Relaxed structures from a DFT study of N on Si's site near the interface of SiO2 on Si(001)

They can include metastable forms and reference structures, such as a clean host or a free molecule. Learned potentials proposed many of the starting structures, and made any amorphous part.

A periodic cell (H6NO86Si165, charge -3), relaxed in r2SCAN:
258
Lattice="12.1738 0 0 0 12.1738 0 -0.3008 0.1299 29.8115" pbc="T T T"
O 3.745 1.396 0.168
Si 9.332 11.346 0.15
O 5.749 6.76 0.413
Si 2.215 0.872 0.537
Si 2.373 8.767 0.503
O 10.384 10.191 0.543
Si 5.131 2.22 0.579
Si 11.625 7.729 0.618
Si 11.817 3.917 0.664
Si 7.082 10.772 0.717
Si 7.403 6.875 0.794
O 9.891 0.463 0.932
Si 9.442 3.397 0.875
Si 4.11 4.266 1.25
N 2.912 7.407 1.471
Si 4.53 6.638 1.583
Si 2.363 10.918 1.674
Si 6.046 0.364 1.915
Si 1.034 2.439 1.894
Si 12.061 5.894 1.893
Si 8.271 5.057 2.048
Si 10.933 9.511 1.957
Si 7.328 8.813 2.067
Si 9.615 1.499 2.19
Si 1.842 6.835 2.874
Si 2.908 3.278 3.071
Si 4.193 11.614 3.104
Si 6.386 4.265 3.22
Si 0.545 10.502 3.151
Si 10.211 5.604 3.327
Si 5.552 7.919 3.337
Si 7.789 0.784 3.429
Si 11.532 1.853 3.424
Si 9.144 9.223 3.43
Si 3.574 1.354 4.43
Si 1.201 8.598 4.424
Si 2.456 5.093 4.47
Si 4.791 9.804 4.553
Si -0.036 0.026 4.693
Si 7.211 2.635 4.707
Si 10.896 3.769 4.662
Si 6.167 6.107 4.688
Si 8.468 11.08 4.697
Si 9.709 7.383 4.755
Si 1.828 0.725 5.93
Si 5.364 1.904 5.942
Si 0.619 4.445 5.899
Si 2.968 9.212 5.912
Si 9.08 3.145 6.042
Si 4.244 5.595 5.95
Si 11.61 8.014 5.952
Si 6.612 10.401 5.981
Si 7.901 6.749 6.104
Si 10.3 11.646 6.055
Si 6.003 0.083 7.312
Si 1.192 2.574 7.271
Si 4.789 3.737 7.311
Si -0.007 6.192 7.341
Si 3.607 7.406 7.314
Si 2.394 11.052 7.291
Si 9.697 1.316 7.382
Si 8.502 4.932 7.443
Si 7.248 8.602 7.383
Si 10.932 9.801 7.366
Si 7.842 0.686 8.697
Si 11.548 1.947 8.693
Si 2.99 3.134 8.697
Si 6.617 4.314 8.72
Si 10.35 5.559 8.739
Si 1.804 6.781 8.711
Si 5.42 7.976 8.728
Si 9.092 9.189 8.738
Si 0.581 10.456 8.706
Si 4.198 11.626 8.694
Si -0.035 0.117 10.069
Si 3.587 1.291 10.061
Si 7.248 2.499 10.095
Si 10.949 3.737 10.108
Si 2.405 4.949 10.088
Si 6.015 6.131 10.112
Si 9.683 7.345 10.11
Si 1.165 8.605 10.059
Si 4.811 9.811 10.079
Si 8.473 11.041 10.07
Si 5.414 1.874 11.433
Si 9.089 3.132 11.443
Si 11.523 7.967 11.43
Si 2.989 9.175 11.426
Si 6.641 10.427 11.431
Si 10.299 11.669 11.419
Si 1.782 0.695 11.459
Si 0.614 4.313 11.47
Si 4.203 5.527 11.505
Si 7.85 6.706 11.482
Si 10.867 9.803 12.749
Si 6.025 0.071 12.812
Si 9.706 1.323 12.809
Si 4.826 3.664 12.836
Si -0.003 6.141 12.803
Si 3.562 7.374 12.842
Si 7.217 8.574 12.764
Si 2.365 10.993 12.759
Si 1.218 2.508 12.887
Si 8.476 4.893 12.906
Si 9.02 9.221 14.113
Si 0.532 10.338 14.092
Si 4.174 11.569 14.138
Si 7.857 0.754 14.171
Si 11.528 1.91 14.215
Si 10.387 5.54 14.193
Si 5.407 7.997 14.161
Si 3.08 3.018 14.299
Si 6.6 4.24 14.272
Si 1.767 6.712 14.259
Si 9.742 7.428 15.45
Si -0.072 12.158 15.425
Si 6.001 6.177 15.493
Si 8.396 11.071 15.456
Si 10.947 3.724 15.627
Si 2.515 4.898 15.613
Si 1.079 8.556 15.57
Si 4.797 9.79 15.564
Si 3.612 1.108 15.655
Si 7.173 2.399 15.757
Si 7.963 6.6 16.663
Si 10.313 11.436 16.73
Si 1.8 0.079 16.817
Si 2.861 9.345 16.844
Si 6.462 10.92 16.802
Si 8.914 3.569 16.873
Si 0.696 4.303 16.935
Si 11.281 8.475 16.905
Si 5.565 1.038 17.034
Si 4.33 5.565 17.021
O 8.331 5.083 17.172
O 10.775 9.97 17.318
O 2.352 10.808 17.38
H 4.835 4.353 17.739
O 0.403 5.735 17.666
H 10.067 0.154 17.898
O 7.845 7.603 17.957
O 1.261 0.727 18.224
O 1.052 3.325 18.212
O 3.088 8.407 18.203
O 6.878 10.132 18.213
O 9.267 3.111 18.422
O 11.385 7.838 18.42
Si 4.143 7.261 18.688
Si 11.719 6.337 18.88
Si 7.016 8.65 18.851
O 5.533 8.034 19.045
Si 1.571 2.058 19.058
O 10.357 5.5 19.079
Si 4.602 1.318 19.24
O 3.178 2.143 19.299
Si 9.657 4.147 19.606
O 4.343 11.99 19.867
O 0.427 6.308 20.227
O 3.695 6.657 20.174
O 5.568 2.114 20.287
O 7.804 8.779 20.264
O 0.752 1.947 20.463
O 10.734 3.405 20.527
O 8.362 4.577 20.452
H 2.139 10.978 20.631
O 6.021 5.634 20.825
O 10.548 0.849 21.144
O 7.953 1.431 21.115
H 2.412 7.939 21.105
Si 3.47 11.355 21.098
Si 11.504 2.172 21.191
O 8.662 11.109 21.161
Si 4.668 6.279 21.437
Si 6.513 1.988 21.586
Si 7.242 4.87 21.55
Si 8.086 9.658 21.587
Si 9.074 0.406 21.665
Si 0.538 6.946 21.699
O 4.201 10.05 21.727
O 1.748 8.01 21.8
O 11.324 7.697 22.035
O 6.722 3.474 22.2
O 5.04 7.625 22.243
O 3.345 0.302 22.268
O 4.011 5.17 22.423
O 6.697 9.747 22.408
O 9.185 9.027 22.575
Si 5.2 9.182 22.645
O 5.848 1.028 22.727
O 11.743 2.617 22.734
O 0.728 5.723 22.743
O 7.746 5.823 22.762
O 9.868 4.475 23.249
Si 10.392 8.207 23.237
O 9.009 0.486 23.28
Si 4.32 1.057 23.308
O 3.892 2.612 23.311
Si 3.835 4.171 23.696
Si 10.952 3.451 23.875
Si 8.905 5.619 23.875
O 9.761 6.967 24.067
O 4.884 9.31 24.237
O 2.378 4.425 24.322
Si 1.022 5.272 24.261
O 11.294 9.053 24.285
O 11.283 0.108 24.446
Si 9.852 0.845 24.602
O 4.205 0.308 24.753
O 10.106 2.428 24.783
O -0.171 4.294 24.762
O 4.916 4.445 24.874
O 1.666 11.808 25.022
O 1.138 6.561 25.201
O 8.297 5.196 25.295
O 4.649 6.958 25.297
Si 5.335 8.41 25.519
O 6.97 8.421 25.599
Si 0.175 12.015 25.626
Si 3.039 12.133 25.841
O 9.069 0.361 25.897
Si 11.125 9.251 25.898
Si 4.811 5.54 26.074
O 9.518 9.293 26.084
O 11.846 10.641 26.352
O 0.245 1.191 26.548
Si 7.985 9.223 26.596
O 2.836 1.293 26.738
Si 1.075 7.258 26.661
O 11.804 8.019 26.72
O 2.2 8.424 26.671
O 7.408 10.731 26.738
Si 7.689 5.09 26.787
O 6.198 5.706 26.878
O 4.779 8.927 26.948
O 3.228 10.903 26.881
O 7.478 3.529 27.108
O 3.625 5.151 27.085
Si 8.235 12.056 27.175
Si 3.286 9.366 27.414
Si 1.47 1.815 27.459
O 1.603 3.434 27.546
O 7.241 1.029 27.7
O 8.639 5.902 27.819
O 1.334 6.101 27.785
O 8.022 8.489 28.018
Si 2.35 4.814 28.06
Si 7.218 2.517 28.344
O 9.26 11.684 28.357
Si 8.605 7.207 28.836
O 1.197 1.085 28.873
O 5.767 2.642 29.049
H 11.876 4.254 29.049
O 3.055 9.164 29.004
O 10.14 7.528 29.308
H 6.048 10.543 29.28
O 8.422 2.827 29.357
O 2.808 4.648 29.594
O 0.552 8.512 29.762

A periodic cell (H6NO86Si165, charge -3), relaxed in r2SCAN:
258
Lattice="12.1738 0 0 0 12.1738 0 -0.3008 0.1299 29.8115" pbc="T T T"
O 1 8.228 0.055
Si 9.351 11.282 0.147
O 3.826 1.486 0.226
Si 2.545 8.776 0.426
Si 2.295 0.942 0.525
O 10.412 10.12 0.498
Si 5.257 2.197 0.618
Si 11.889 3.922 0.698
Si 11.71 7.627 0.667
Si 7.085 10.674 0.687
Si 9.522 3.355 0.935
O 9.888 0.368 0.994
Si 6.941 6.5 1.15
N 5.211 5.929 1.298
Si 2.397 10.934 1.67
Si 4.917 4.207 1.847
Si 3.881 7.126 1.763
Si 6.102 0.286 1.915
Si 1.158 2.496 1.914
Si 10.927 9.434 1.922
Si -0.014 5.837 2
Si 7.132 8.689 2.035
Si 9.685 1.445 2.226
Si 8.378 4.963 2.217
Si 3.027 3.332 3.147
Si 0.562 10.423 3.139
Si 4.203 11.645 3.139
Si 1.927 6.605 3.16
Si 9.058 9.102 3.338
Si 7.83 0.724 3.445
Si 11.631 1.824 3.431
Si 10.3 5.568 3.428
Si 5.314 8.115 3.385
Si 6.6 4.254 3.508
Si 3.591 1.361 4.474
Si 1.216 8.541 4.474
Si 10.911 3.686 4.72
Si 2.4 4.941 4.718
Si 6.024 6.218 4.704
Si 4.754 9.929 4.696
Si 8.469 10.984 4.671
Si -0.011 12.134 4.693
Si 9.691 7.367 4.781
Si 7.214 2.468 4.852
Si 1.823 0.689 5.962
Si 5.332 1.844 6.049
Si 11.592 7.999 5.99
Si 2.938 9.208 5.987
Si 6.631 10.41 6.048
Si 10.299 11.589 6.038
Si 9.089 3.095 6.103
Si 0.561 4.327 6.055
Si 4.218 5.563 6.067
Si 7.842 6.758 6.096
Si 5.999 0.047 7.414
Si 9.693 1.245 7.41
Si 1.17 2.48 7.375
Si 4.793 3.703 7.397
Si 8.459 4.923 7.439
Si -0.041 6.165 7.383
Si 3.583 7.396 7.386
Si 7.231 8.588 7.428
Si 10.917 9.777 7.401
Si 2.369 11.034 7.357
Si 7.844 0.664 8.756
Si 11.517 1.881 8.755
Si 2.977 3.096 8.76
Si 6.619 4.292 8.774
Si 10.306 5.546 8.758
Si 1.77 6.759 8.756
Si 5.408 7.96 8.78
Si 9.077 9.171 8.774
Si 0.552 10.442 8.752
Si 4.179 11.587 8.761
Si -0.062 0.077 10.135
Si 3.578 1.261 10.115
Si 7.25 2.48 10.14
Si 10.918 3.716 10.122
Si 2.383 4.926 10.126
Si 9.657 7.326 10.144
Si 1.139 8.586 10.097
Si 4.793 9.78 10.138
Si 8.454 11.011 10.116
Si 6.001 6.112 10.152
Si 1.762 0.674 11.5
Si 5.408 1.856 11.468
Si 9.08 3.123 11.484
Si 0.581 4.294 11.489
Si 4.182 5.509 11.537
Si 7.831 6.695 11.52
Si 11.496 7.95 11.462
Si 2.961 9.151 11.467
Si 6.623 10.409 11.475
Si 10.272 11.642 11.472
Si 6.009 0.055 12.848
Si 9.69 1.309 12.837
Si -0.023 6.125 12.82
Si 7.194 8.558 12.804
Si 10.839 9.778 12.787
Si 2.343 10.974 12.793
Si 1.2 2.497 12.909
Si 4.812 3.648 12.862
Si 8.457 4.883 12.937
Si 3.542 7.354 12.877
Si 8.995 9.205 14.147
Si 0.506 10.33 14.117
Si 7.842 0.746 14.19
Si 11.511 1.901 14.231
Si 10.368 5.533 14.209
Si 5.383 7.984 14.196
Si 4.153 11.557 14.162
Si 3.062 3.011 14.315
Si 6.581 4.231 14.298
Si 1.745 6.701 14.28
Si -0.096 12.154 15.447
Si 5.98 6.162 15.52
Si 9.721 7.412 15.475
Si 8.377 11.065 15.473
Si 10.934 3.717 15.634
Si 2.509 4.89 15.626
Si 1.056 8.55 15.587
Si 4.773 9.784 15.587
Si 3.593 1.104 15.664
Si 7.157 2.39 15.766
Si 7.945 6.58 16.684
Si 1.778 0.09 16.831
Si 6.441 10.923 16.808
Si 10.287 11.437 16.752
Si 8.904 3.553 16.874
Si 0.684 4.307 16.934
Si 11.258 8.474 16.918
Si 2.831 9.353 16.858
Si 5.55 1.041 17.027
Si 4.307 5.566 17.048
O 8.311 5.06 17.187
O 10.751 9.968 17.326
O 2.325 10.817 17.391
O 0.393 5.761 17.621
H 4.807 4.357 17.775
H 10.039 0.149 17.923
O 7.822 7.59 17.969
O 1.245 0.751 18.232
O 1.039 3.35 18.224
O 3.053 8.417 18.212
O 6.876 10.138 18.211
O 9.284 3.081 18.408
O 11.363 7.841 18.43
Si 4.117 7.28 18.696
Si 7 8.655 18.849
Si 11.718 6.336 18.858
O 10.371 5.476 19.041
O 5.508 8.06 19.03
Si 1.566 2.081 19.066
Si 4.604 1.343 19.22
O 3.176 2.161 19.287
Si 9.658 4.136 19.582
O 4.361 12.011 19.842
O 5.589 2.156 20.232
O 0.444 6.302 20.185
O 3.673 6.696 20.185
O 7.795 8.793 20.252
O 8.337 4.595 20.368
O 0.754 1.972 20.47
O 10.715 3.408 20.533
H 2.162 10.982 20.6
O 5.998 5.665 20.781
O 7.969 1.462 21.083
H 2.398 7.93 21.123
O 8.676 11.136 21.134
Si 3.481 11.388 21.076
O 10.558 0.859 21.156
Si 11.504 2.187 21.2
Si 4.671 6.327 21.432
Si 6.531 2.036 21.538
Si 7.24 4.912 21.482
Si 8.101 9.685 21.561
Si 9.074 0.43 21.658
Si 0.534 6.907 21.674
O 4.217 10.109 21.748
O 1.715 8.002 21.799
O 11.305 7.62 22.027
O 3.333 0.375 22.202
O 6.739 3.521 22.152
O 5.072 7.681 22.207
O 4.017 5.245 22.439
O 6.723 9.801 22.39
O 9.207 9.035 22.521
Si 5.232 9.23 22.637
O 5.844 1.084 22.666
O 11.746 2.635 22.736
O 0.748 5.641 22.657
O 7.782 5.889 22.653
Si 4.314 1.136 23.233
O 3.882 2.687 23.233
O 9.904 4.535 23.172
Si 10.392 8.207 23.209
O 8.975 0.513 23.273
Si 3.834 4.226 23.694
Si 10.944 3.496 23.849
Si 8.902 5.646 23.797
O 9.725 7.005 24.076
Si 1.013 5.295 24.21
O 11.305 9.097 24.208
O 4.957 9.339 24.234
O 2.383 4.479 24.336
O 11.258 0.202 24.429
Si 9.814 0.907 24.591
O 4.216 0.397 24.675
O 10.048 2.497 24.742
O -0.179 4.329 24.743
O 4.925 4.455 24.866
O 1.655 11.954 24.918
O 1.065 6.671 25.026
O 8.222 5.118 25.145
O 4.745 6.974 25.263
Si 5.393 8.431 25.513
Si 0.182 12.112 25.578
O 7.023 8.443 25.663
Si 3.035 12.234 25.742
Si 11.144 9.339 25.815
O 9.054 0.417 25.901
O 9.539 9.424 25.996
Si 4.835 5.559 26.069
O 11.894 10.709 26.272
Si 1.054 7.325 26.513
O 2.202 8.478 26.507
O 0.256 1.241 26.556
Si 8.055 9.27 26.617
O 2.854 1.357 26.687
Si 7.74 5.089 26.685
O 11.796 8.109 26.65
O 3.243 10.956 26.7
O 7.431 10.756 26.801
O 6.245 5.676 26.853
O 4.777 8.961 26.911
O 3.614 5.245 27.043
O 7.59 3.549 27.129
Si 8.26 12.092 27.199
Si 3.265 9.437 27.255
Si 1.5 1.907 27.42
O 1.589 3.512 27.436
O 8.828 5.964 27.521
O 1.264 6.161 27.595
O 7.277 1.061 27.752
Si 2.305 4.916 28.033
O 8.254 8.538 28.034
Si 7.285 2.561 28.369
O 9.297 11.713 28.372
Si 8.711 7.118 28.675
O 2.984 9.354 28.836
O 1.295 1.185 28.861
O 5.834 2.701 29.078
H -0.277 4.284 29.079
H 6.036 10.551 29.235
O 8.48 2.85 29.403
O 10.146 7.341 29.428
O 7.396 6.628 29.49
O 2.615 4.841 29.556

A periodic cell (H6NO86Si165, charge +1), relaxed in HSE06:
258
Lattice="12.1738 0 0 0 12.1738 0 -0.3008 0.1299 29.8115" pbc="T T T"
Si 9.363 11.362 0.127
O 3.763 1.429 0.254
O 5.744 6.771 0.441
Si 2.234 0.866 0.54
Si 2.387 8.774 0.486
Si 5.177 2.212 0.591
Si 11.629 7.739 0.615
O 10.393 10.205 0.561
Si 11.847 3.926 0.659
Si 7.11 10.789 0.696
Si 7.392 6.937 0.755
O 9.902 0.469 0.945
Si 9.498 3.374 0.872
Si 4.02 4.27 1.179
N 2.926 7.419 1.492
Si 4.533 6.663 1.6
Si 2.376 10.917 1.677
Si 6.058 0.346 1.922
Si 1.013 2.416 1.884
Si 8.393 5.136 1.95
Si 12.091 5.902 1.884
Si 10.95 9.522 1.957
Si 7.348 8.846 2.064
Si 9.638 1.49 2.199
Si 1.856 6.861 2.881
Si 2.856 3.287 3.058
Si 4.199 11.613 3.099
Si 0.56 10.513 3.153
Si 5.567 7.973 3.322
Si 7.816 0.742 3.411
Si 11.542 1.846 3.438
Si 10.281 5.629 3.365
Si 9.163 9.228 3.429
Si 7.036 4.464 3.661
Si 3.57 1.356 4.402
Si 1.204 8.616 4.427
Si 2.449 5.11 4.458
Si 4.786 9.824 4.564
Si -0.028 0.022 4.701
Si 10.915 3.765 4.663
Si 8.48 11.064 4.709
Si 7.253 2.489 4.812
Si 6.115 6.246 4.789
Si 9.724 7.405 4.764
Si 1.831 0.736 5.926
Si 0.625 4.462 5.905
Si 2.964 9.22 5.912
Si 5.313 1.904 5.965
Si 4.204 5.583 5.982
Si 11.626 8.023 5.962
Si 6.612 10.408 5.978
Si 9.14 3.163 6.091
Si 10.309 11.644 6.056
Si 7.957 6.773 6.153
Si 5.992 0.077 7.325
Si 1.197 2.581 7.268
Si 4.788 3.739 7.34
Si -0.009 6.198 7.347
Si 3.594 7.417 7.329
Si 2.394 11.06 7.293
Si 9.709 1.297 7.401
Si 7.24 8.626 7.406
Si 10.937 9.806 7.368
Si 8.5 4.934 7.474
Si 7.835 0.693 8.693
Si 11.56 1.96 8.688
Si 2.98 3.138 8.706
Si 6.614 4.318 8.738
Si 1.799 6.784 8.72
Si 5.414 7.978 8.736
Si 9.104 9.192 8.739
Si 0.582 10.466 8.699
Si 4.191 11.626 8.703
Si 10.36 5.568 8.751
Si 1.161 8.615 10.049
Si -0.037 0.123 10.058
Si 3.582 1.293 10.055
Si 7.246 2.5 10.091
Si 10.952 3.739 10.106
Si 2.405 4.952 10.087
Si 6.01 6.138 10.111
Si 9.679 7.353 10.11
Si 4.808 9.814 10.074
Si 8.465 11.049 10.058
Si 5.408 1.88 11.425
Si 9.088 3.141 11.437
Si 11.52 7.979 11.424
Si 2.98 9.179 11.413
Si 6.639 10.432 11.42
Si 10.293 11.683 11.406
Si 1.773 0.703 11.451
Si 0.614 4.319 11.467
Si 4.197 5.531 11.502
Si 7.85 6.713 11.477
Si 10.859 9.816 12.727
Si 2.356 10.997 12.74
Si 6.018 0.076 12.801
Si 9.697 1.331 12.796
Si 4.822 3.668 12.834
Si -0.008 6.148 12.785
Si 3.553 7.382 12.828
Si 7.214 8.584 12.751
Si 1.218 2.514 12.877
Si 8.465 4.896 12.895
Si 7.846 0.769 14.145
Si 5.4 8.005 14.132
Si 9.016 9.237 14.082
Si 0.527 10.346 14.061
Si 4.164 11.577 14.109
Si 11.52 1.924 14.183
Si 10.377 5.544 14.159
Si 1.762 6.721 14.229
Si 3.074 3.031 14.284
Si 6.595 4.246 14.263
Si 9.732 7.437 15.405
Si 8.388 11.085 15.424
Si -0.078 12.167 15.39
Si 5.985 6.189 15.467
Si 1.073 8.562 15.539
Si 4.792 9.799 15.521
Si 3.615 1.111 15.621
Si 10.94 3.734 15.603
Si 2.51 4.913 15.592
Si 7.153 2.405 15.74
Si 7.953 6.623 16.626
Si 10.31 11.443 16.701
Si 1.796 0.094 16.786
Si 2.861 9.343 16.809
Si 6.455 10.928 16.767
Si 8.902 3.58 16.853
Si 0.69 4.319 16.922
Si 11.273 8.464 16.871
Si 5.546 1.043 17.018
Si 4.321 5.574 16.999
O 8.319 5.094 17.073
O 10.769 9.964 17.229
O 2.358 10.817 17.293
O 0.389 5.747 17.632
H 4.821 4.33 17.654
H 10.072 0.154 17.87
O 7.848 7.634 17.9
O 1.061 3.31 18.146
O 3.098 8.398 18.141
O 1.261 0.735 18.18
O 6.866 10.138 18.157
O 9.231 3.132 18.39
O 11.363 7.833 18.373
Si 4.15 7.267 18.674
Si 7.02 8.665 18.82
Si 11.7 6.339 18.859
Si 1.571 2.061 19.031
O 10.346 5.489 19.021
O 5.542 8.038 18.981
Si 4.585 1.3 19.246
O 3.178 2.148 19.244
Si 9.648 4.151 19.589
O 4.297 11.981 19.847
O 3.709 6.664 20.147
O 0.402 6.316 20.198
O 7.805 8.809 20.219
O 5.577 2.082 20.257
O 0.747 1.953 20.419
O 8.367 4.595 20.436
O 10.736 3.395 20.471
H 2.117 10.968 20.656
O 6.03 5.649 20.806
O 10.547 0.851 21.115
O 7.953 1.421 21.104
H 2.416 7.951 21.072
Si 3.451 11.35 21.11
Si 11.499 2.17 21.159
O 8.667 11.112 21.156
Si 4.676 6.28 21.422
Si 7.239 4.87 21.534
Si 6.515 1.977 21.57
Si 8.086 9.662 21.566
Si 9.081 0.406 21.655
Si 0.535 6.976 21.665
O 1.713 8.073 21.714
O 4.205 10.06 21.731
O 11.316 7.695 22.019
O 6.712 3.471 22.155
O 5.021 7.628 22.227
O 3.347 0.311 22.264
O 4.026 5.166 22.4
O 6.697 9.73 22.38
O 9.18 9.018 22.544
Si 5.202 9.18 22.634
O 5.845 1.034 22.715
O 11.74 2.628 22.692
O 0.781 5.768 22.709
O 7.734 5.801 22.762
O 9.868 4.475 23.235
Si 10.381 8.204 23.214
O 9.031 0.503 23.269
Si 4.323 1.064 23.302
O 3.898 2.617 23.31
Si 3.844 4.175 23.676
Si 10.967 3.462 23.843
Si 8.906 5.616 23.857
O 9.746 6.97 24.046
Si 1.044 5.291 24.219
O 4.904 9.296 24.232
O 2.394 4.442 24.306
O 11.278 9.044 24.273
O 11.282 0.108 24.468
Si 9.863 0.867 24.59
O -0.152 4.316 24.709
O 4.207 0.318 24.752
O 10.144 2.441 24.773
O 4.917 4.454 24.863
O 1.669 11.819 25.028
O 1.161 6.559 25.192
O 8.321 5.199 25.295
O 4.657 6.962 25.338
Si 5.341 8.417 25.523
O 6.973 8.432 25.627
Si 0.179 12.002 25.63
Si 3.045 12.138 25.832
O 9.057 0.412 25.89
Si 11.134 9.24 25.879
Si 4.825 5.53 26.068
O 9.532 9.288 26.103
O 11.861 10.621 26.345
O 0.251 1.161 26.585
Si 1.082 7.253 26.638
Si 8 9.237 26.592
O 11.811 8.008 26.711
O 2.202 8.417 26.698
O 2.849 1.29 26.751
Si 7.704 5.083 26.768
O 7.437 10.744 26.765
O 6.209 5.673 26.883
O 3.219 10.914 26.887
O 4.779 8.947 26.95
O 7.517 3.523 27.121
O 3.66 5.121 27.114
Si 8.261 12.075 27.165
Si 3.287 9.378 27.4
Si 1.48 1.798 27.452
O 1.608 3.418 27.583
O 7.269 1.023 27.759
O 8.636 5.892 27.834
O 1.35 6.093 27.776
Si 2.354 4.81 28.022
O 8.04 8.507 28.029
Si 7.249 2.523 28.346
O 9.295 11.709 28.354
Si 8.617 7.212 28.798
O 1.234 1.092 28.893
H -0.281 4.266 29.047
O 3.062 9.18 29.01
O 5.809 2.656 29.091
H 6.041 10.549 29.29
O 8.437 2.858 29.383
O 10.129 7.509 29.351
O 2.79 4.656 29.6
O 0.561 8.515 29.795
